Calculated properties

Formula  Space group  System  Theory  Remark  Result
zinc-blende ZnSe  -  P(Se) defect, charge -1, atom: Se with 4 Zn at 2.44 to 2.50 Å, 4.0 Å from the defect  PBEsol ΔSCF on r²SCAN geometries  such values missed their lab check, which had only other elements  core-level Se 3d binding-energy shift (relative to the perfect crystal) -0.38 eV
zinc-blende GaAs  F-43m  C(As)–Se(As) center, charge 0, atom: Se with 4 Ga at 2.54 to 2.69 Å, part of the defect  HSE06 ΔSCF on r²SCAN geometries  such values missed their lab check, which had only other elements; one k-point can split like atoms by about 0.3 eV  core-level Se 3d binding-energy shift (relative to Se on As's site at charge +1) -0.35 eV
2H-MoS2  -  O(S)–Se(S) center, 2H polytype, at the measured lattice, charge 0, atom: Se with 3 Mo at 2.51 to 2.54 Å, 5 S at 3.12 to 3.23 Å and 1 O at 3.19 Å, part of the defect  HSE06 ΔSCF on r²SCAN geometries  such values missed their lab check, which had only other elements  core-level Se 3d binding-energy shift (relative to Se on S's site at charge 0) -0.04 eV